Rb2PdI6 (rubidium hexaiodopalladate(IV)) (space group I4/m, No. 87), (101)-oriented surface, 19.0-Å-thick slab; SevenNet-0 (machine-learned potential) (remark: doubtful); surface energy per unit area 0.03 J/m2
Ti2NSb (space group P6_3/mmc, No. 194), (11-20)-oriented surface, 8.0-Å-thick slab; PBEsol; surface energy per unit area 1.61 J/m2
CaRh2Al2 (space group P4/nmm, No. 129), (100)-oriented surface, 6.4-Å-thick slab; LDA (remark: doubtful: it includes the strain energy of another functional's geometry); surface energy per unit area 1.73 J/m2
YAuSi (space group P-6m2, No. 187), (11-20)-oriented surface, 10.7-Å-thick slab; r²SCAN; surface energy per unit area 1.53 J/m2
RuPt8 (space group I4/mmm, No. 139), (110)-oriented surface, 5.9-Å-thick slab; r²SCAN; surface energy per unit area 1.92 J/m2
HfZr4C4N (space group I4/mmm), (110) surface, 9.3 Å film; MACE-MPA-0 (machine-learned potential); surface energy per unit area 1.94 J/m2
CaP4 (space group P2_1/c, No. 14), (010)-oriented surface, 10.3-Å-thick slab; vdW-DF3-opt2 (remark: doubtful: it includes the strain energy of another functional's geometry); surface energy per unit area 0.92 J/m2
ZrNbN (space group P4/nmm, No. 129), (100)-oriented surface, 6.6-Å-thick slab; r²SCAN; surface energy per unit area 2.45 J/m2
Sr2Ca2Mg (space group I4/mmm, No. 139), (100)-oriented surface, 6.2-Å-thick slab; PET-OMAD-S (machine-learned potential); surface energy per unit area 0.46 J/m2
SrGa2Si2 (space group P-3m1, No. 164), (11-20)-oriented surface, 6.3-Å-thick slab; PBEsol; surface energy per unit area 0.78 J/m2
Cs2RbNbOF5 (space group I4mm, No. 107), (100)-oriented surface, 13.3-Å-thick slab; r²SCAN; surface energy per unit area 0.28 J/m2
Ba2AlSiP (space group P2_1/m, No. 11), (010)-oriented surface, 4.3-Å-thick slab; HSE06; surface energy per unit area 0.43 J/m2